Computed values

Al-terminated D022 Al3V(001) with a flat, clean surface (minimal surface repeat unit) was studied in LAK + Boltzmann transport (remark: the same calculation in r2SCAN missed its lab check on pure metals), where its surface diffuseness 1 − p (0 = fully specular) equals 0.008, its (ρ_film − ρ_0)·t/2 for a thick film with two identical surfaces equals 1.78 μΩ cm nm, its diffuse scattering fraction 1 - p before relaxation (0 for specular scattering) equals 0.009 and its (ρ_film − ρ_0)·t/2 for a thick film with two identical, totally diffuse surfaces equals 235.86 μΩ cm nm.

Al-terminated CsCl-type RuAl(100) roughened by a half-monolayer strip of its own atoms between two straight steps (step separation ~14.9 Å, 89 Å² surface supercell) was studied in PBEsol + Boltzmann transport (remark: the same calculation in r2SCAN missed its lab check on pure metals), where its surface diffuseness 1 − p (0 = fully specular) equals 0.271, its (ρ_film − ρ_0)·t/2 for a thick film with two identical surfaces, averaged over current directions equals 2.29 μΩ cm nm, its Δρ_∥·t per surface in the large-thickness limit (current parallel to the steps, along [010]) equals 0.64 μΩ cm nm and its surface-scattering resistivity × thickness per surface of a thick film, for transport across the steps along [001] equals 4.00 μΩ cm nm.

Al-terminated CsCl-type NiAl(111) roughened by a half-monolayer strip of its own atoms between two straight steps (steps about 14.0 Å apart, 114 Å² surface cell) was studied in LAK + Boltzmann transport (remark: the same calculation in r2SCAN missed its lab check on pure metals), where its surface diffuseness 1 − p (0 = fully specular) equals 0.807, its (ρ_film − ρ_0)·t/2 for a thick film with two identical surfaces, averaged over current directions equals 12.80 μΩ cm nm, its Δρ_∥·t per surface in the large-thickness limit (current parallel to the steps, along [10-1]) equals 10.71 μΩ cm nm and its surface-scattering resistivity × thickness per surface of a thick film, for transport across the steps along [1-21] equals 14.91 μΩ cm nm.

Within PBEsol + Boltzmann transport, C49 TiSi2(001) with a flat, clean surface (minimal surface repeat unit) (remark: the same calculation in r2SCAN missed its lab check on pure metals) is found to have a surface diffuseness 1 − p (0 = fully specular) of 0.221, a (ρ_film − ρ_0)·t/2 for a thick film with two identical surfaces, averaged over current directions of 13.40 μΩ cm nm, a resistivity size-effect coefficient per surface, Δρ × t, thick-film limit, transport along [100] of 15.09 μΩ cm nm, a resistivity size-effect coefficient per surface, Δρ × t, thick-film limit, transport along [010] of 11.70 μΩ cm nm, a diffuse scattering fraction 1 - p before relaxation (0 for specular scattering) of 0.205 and a (ρ_film − ρ_0)·t/2 for a thick film with two identical, totally diffuse surfaces of 60.71 μΩ cm nm.

Within r2SCAN + Boltzmann transport, aluminum-terminated CsCl-type RhAl(111) with an atomically flat, uncontaminated surface (minimal surface repeat unit) (remark: this method missed its lab check on pure metals) is found to have a surface diffuseness 1 − p (0 = fully specular) of 0.503, a (ρ_film − ρ_0)·t/2 for a thick film with two identical surfaces of 14.26 μΩ cm nm, a diffuse scattering fraction 1 - p before relaxation (0 for specular scattering) of 0.502 and a (ρ_film − ρ_0)·t/2 for a thick film with two identical, totally diffuse surfaces of 28.36 μΩ cm nm.

fcc Rh(111) with a flat, clean surface (primitive surface cell) was studied in LAK + Boltzmann transport (remark: the same calculation in r2SCAN missed its lab check), where its surface diffuseness 1 − p (0 = fully specular) equals 0.660, its (ρ_film − ρ_0)·t/2 for a thick film with two identical surfaces equals 3.42 μΩ cm nm, its diffuse scattering fraction 1 - p before relaxation (0 for specular scattering) equals 0.659 and its (ρ_film − ρ_0)·t/2 for a thick film with two identical, totally diffuse surfaces equals 5.18 μΩ cm nm.

Within r2SCAN + Boltzmann transport, Al-terminated L12 Al3Sc(100) with 15.7 O atoms per nm², deposited at random and annealed (mean of 2 realizations, slab cross-section 134 Å²) (remark: this method missed its lab check on pure metals) is found to have a surface diffuseness 1 − p (0 = fully specular) of 0.594 and a (ρ_film − ρ_0)·t/2 for a thick film with two identical surfaces of 15.93 μΩ cm nm.

O-covered fcc Ir(100) with one adatom in each (1×1) surface unit cell in an ordered array (minimal surface repeat unit) was studied in r2SCAN + Boltzmann transport (remark: this method missed its lab check; the layer's order was imposed; the layer has no moiré or disorder to scatter from), where its surface diffuseness 1 − p (0 = fully specular) equals 0.195 and its (ρ_film − ρ_0)·t/2 for a thick film with two identical surfaces equals 1.44 μΩ cm nm.

Al-terminated D022 Al3Ti(001) with a flat, clean surface (minimal surface repeat unit) was studied in LAK + Boltzmann transport (remark: the same calculation in r2SCAN missed its lab check on pure metals), where its surface diffuseness 1 − p (0 = fully specular) equals 0.228, its (ρ_film − ρ_0)·t/2 for a thick film with two identical surfaces equals 5.46 μΩ cm nm, its diffuse scattering fraction 1 - p before relaxation (0 for specular scattering) equals 0.236 and its (ρ_film − ρ_0)·t/2 for a thick film with two identical, totally diffuse surfaces equals 23.98 μΩ cm nm.

N-covered hcp Ru(0001), coverage of one N atom per surface cell (surface cell area 101 Å²) was studied in LAK + Boltzmann transport (remark: the same calculation in r2SCAN missed its lab check), where its surface diffuseness 1 − p (0 = fully specular) equals 0.441, its (ρ_film − ρ_0)·t/2 for a thick film with two identical surfaces equals 3.16 μΩ cm nm, its cross section for diffuse scattering per defect equals 41.1 Å² and its Δ(ρd) at 1 defect/nm², relative to the clean surface equals 2.94 μΩ cm nm.

Within PBEsol + Boltzmann transport, Pmmn Cu3Al(100) roughened by a half-monolayer strip of its own atoms between two straight steps (steps about 15.4 Å apart, 138 Å² surface cell, with the a axis shorter than b) (remark: the same calculation in r2SCAN missed its lab check on pure metals) is found to have a surface diffuseness 1 − p (0 = fully specular) of 0.440, a (ρ_film − ρ_0)·t/2 for a thick film with two identical surfaces, averaged over current directions of 7.09 μΩ cm nm, a Δρ_∥·t per surface in the large-thickness limit (current parallel to the steps, along [001]) of 4.95 μΩ cm nm and a surface-scattering resistivity × thickness per surface of a thick film, for transport across the steps along [010] of 9.25 μΩ cm nm.

Within PBEsol + Boltzmann transport, silicon-terminated CsCl-type OsSi(100) with an atomically flat, uncontaminated surface (minimal surface repeat unit) (remark: the same calculation in r2SCAN missed its lab check on pure metals) is found to have a surface diffuseness 1 − p (0 = fully specular) of 0.799, a (ρ_film − ρ_0)·t/2 for a thick film with two identical surfaces of 18.88 μΩ cm nm, a diffuse scattering fraction 1 - p before relaxation (0 for specular scattering) of 0.839 and a (ρ_film − ρ_0)·t/2 for a thick film with two identical, totally diffuse surfaces of 23.61 μΩ cm nm.

bcc Mo(110) slab with one S adsorbate atom per surface supercell (surface cell area 112 Å²) was studied in LAK + Boltzmann transport (remark: the same calculation in r2SCAN missed its lab check), where its surface diffuseness 1 − p (0 = fully specular) equals 0.276, its (ρ_film − ρ_0)·t/2 for a thick film with two identical surfaces, averaged over current directions equals 3.01 μΩ cm nm, its resistivity size-effect coefficient per surface, Δρ × t, thick-film limit, transport along [001] equals 3.65 μΩ cm nm, its resistivity size-effect coefficient per surface, Δρ × t, thick-film limit, transport along [1-10] equals 2.36 μΩ cm nm, its cross section for diffuse scattering per defect equals 20.5 Å² and its Δ(ρd) at 1 defect/nm², relative to the clean surface equals 2.24 μΩ cm nm.

Within r2SCAN + Boltzmann transport, L10 TiAl(111) with one adsorbed F atom per cell (surface cell area 111 Å²) (remark: this method missed its lab check on pure metals) is found to have a surface diffuseness 1 − p (0 = fully specular) of 0.847, a (ρ_film − ρ_0)·t/2 for a thick film with two identical surfaces, averaged over current directions of 15.46 μΩ cm nm, a resistivity size-effect coefficient per surface, Δρ × t, thick-film limit, transport along [1-10] of 11.94 μΩ cm nm, a resistivity size-effect coefficient per surface, Δρ × t, thick-film limit, transport along [11-2] of 18.96 μΩ cm nm, a cross section for diffuse scattering per defect of 2.4 Å² and a Δ(ρd) at 1 defect/nm², relative to the clean surface of 0.43 μΩ cm nm.

Si-terminated fluorite CoSi2(111) with one adsorbed Ti atom per cell (cut with its top layer 0.77 Å above the next (Co) layer, 147 Å² surface cell) was studied in r2SCAN + Boltzmann transport (remark: this method missed its lab check on pure metals), where its surface diffuseness 1 − p (0 = fully specular) equals 0.582, its (ρ_film − ρ_0)·t/2 for a thick film with two identical surfaces equals 10.99 μΩ cm nm, its cross section for diffuse scattering per defect equals 39.4 Å² and its Δ(ρd) at 1 defect/nm², relative to the clean surface equals 7.44 μΩ cm nm.

Al-terminated θ-CuAl2(001) roughened by 0.5 monolayer of its own atoms on random lattice sites (mean of 2 realizations, slab cross-section 144 Å²) was studied in r2SCAN + Boltzmann transport (remark: this method missed its lab check on pure metals), where its surface diffuseness 1 − p (0 = fully specular) equals 0.735 and its (ρ_film − ρ_0)·t/2 for a thick film with two identical surfaces equals 14.62 μΩ cm nm.

Within PBEsol + Boltzmann transport, fcc Al(111) slab with one F adsorbate atom per surface supercell (surface cell area 111 Å²) (remark: the same calculation in r2SCAN missed its lab check) is found to have a surface diffuseness 1 − p (0 = fully specular) of 0.502, a (ρ_film − ρ_0)·t/2 for a thick film with two identical surfaces of 4.48 μΩ cm nm, a cross section for diffuse scattering per defect of 1.3 Å² and a Δ(ρd) at 1 defect/nm², relative to the clean surface of 0.12 μΩ cm nm.

Within PBEsol with spin–orbit coupling + Boltzmann transport, the clean, flat (101) facet of I4/mmm-structured Pt2Si with Pt termination (termination whose next layer down is (Si) at a depth of 0.82 Å, minimal surface unit cell) (remark: the same calculation in r2SCAN missed its lab check on pure metals) is found to have a surface diffuseness 1 − p (0 = fully specular) of 0.738, a (ρ_film − ρ_0)·t/2 for a thick film with two identical surfaces, averaged over current directions of 20.13 μΩ cm nm, a resistivity size-effect coefficient per surface, Δρ × t, thick-film limit, transport along [010] of 17.94 μΩ cm nm, a resistivity size-effect coefficient per surface, Δρ × t, thick-film limit, transport along [10-1] of 22.38 μΩ cm nm, a diffuse scattering fraction 1 - p before relaxation (0 for specular scattering) of 0.718 and a (ρ_film − ρ_0)·t/2 for a thick film with two identical, totally diffuse surfaces of 27.26 μΩ cm nm.

P-3m1 Pt2Al3(01-12) with 15.9 O atoms per nm², deposited at random and annealed (mean of 2 realizations, slab cross-section 151 Å²) was studied in LAK + Boltzmann transport (remark: the same calculation in r2SCAN missed its lab check on pure metals), where its surface diffuseness 1 − p (0 = fully specular) equals 0.890, its (ρ_film − ρ_0)·t/2 for a thick film with two identical surfaces, averaged over current directions equals 25.95 μΩ cm nm, its resistivity size-effect coefficient per surface, Δρ × t, thick-film limit, transport along [2-1-10] equals 20.23 μΩ cm nm and its resistivity size-effect coefficient per surface, Δρ × t, thick-film limit, transport along [01-1-1] equals 31.67 μΩ cm nm.

Within r2SCAN + Boltzmann transport, bcc Mo(100) under a thin melt-quenched TaN layer (layer of 44 atoms per nm², mean of 2 samples, 159 Å² surface cell) (remark: this method missed its lab check; a learned potential made the layer; the bare face reconstructs in this cell) is found to have a surface diffuseness 1 − p (0 = fully specular) of 0.695 and a (ρ_film − ρ_0)·t/2 for a thick film with two identical surfaces of 8.90 μΩ cm nm.

Within PBEsol + Boltzmann transport, hcp Ru(11-20) under a thin melt-quenched Ta layer (overlayer of 26 atoms/nm², configurational average (n = 2), 80 Å² surface supercell) (remark: the same calculation in r2SCAN missed its lab check; a learned potential made the layer; so thin a layer can crystallize, which makes the result depend on the cell) is found to have a surface diffuseness 1 − p (0 = fully specular) of 0.525, a (ρ_film − ρ_0)·t/2 for a thick film with two identical surfaces, averaged over current directions of 4.06 μΩ cm nm, a resistivity size-effect coefficient per surface, Δρ × t, thick-film limit, transport along [0001] of 2.54 μΩ cm nm and a resistivity size-effect coefficient per surface, Δρ × t, thick-film limit, transport along [1-100] of 5.59 μΩ cm nm.

fcc Cu(100) with 7.8 F atoms per nm², deposited at random and annealed (mean of 2 samples, 102 Å² surface cell) was studied in r2SCAN + Boltzmann transport (remark: this method missed its lab check), where its surface diffuseness 1 − p (0 = fully specular) equals 0.375 and its (ρ_film − ρ_0)·t/2 for a thick film with two identical surfaces equals 4.28 μΩ cm nm.

atomic hydrogen on the silicon-terminated (001) facet of NiSi in the MnP structure (one adatom per cell) (cleavage plane chosen to leave the surface layer 0.59 Å above the adjacent (Ni) layer, 103 Å² in-plane cell) was studied in LAK + Boltzmann transport (remark: the same calculation in r2SCAN missed its lab check on pure metals; the bare face reconstructs in this cell), where its surface diffuseness 1 − p (0 = fully specular) equals 0.470, its (ρ_film − ρ_0)·t/2 for a thick film with two identical surfaces, averaged over current directions equals 8.43 μΩ cm nm, its resistivity size-effect coefficient per surface, Δρ × t, thick-film limit, transport along [010] equals 10.04 μΩ cm nm, its resistivity size-effect coefficient per surface, Δρ × t, thick-film limit, transport along [100] equals 6.79 μΩ cm nm, its cross section for diffuse scattering per defect equals 5.2 Å² and its Δ(ρd) at 1 defect/nm², relative to the clean surface equals 0.93 μΩ cm nm.

Within r2SCAN + Boltzmann transport, hcp Ru(11-20) with a thin SiO2 capping layer generated by melt-quench (overlayer of 38 atoms/nm², configurational average (n = 2), 80 Å² surface supercell) (remark: this method missed its lab check; a learned potential made the layer) is found to have a surface diffuseness 1 − p (0 = fully specular) of 0.823, a (ρ_film − ρ_0)·t/2 for a thick film with two identical surfaces, averaged over current directions of 6.34 μΩ cm nm, a resistivity size-effect coefficient per surface, Δρ × t, thick-film limit, transport along [0001] of 3.41 μΩ cm nm and a resistivity size-effect coefficient per surface, Δρ × t, thick-film limit, transport along [1-100] of 9.26 μΩ cm nm.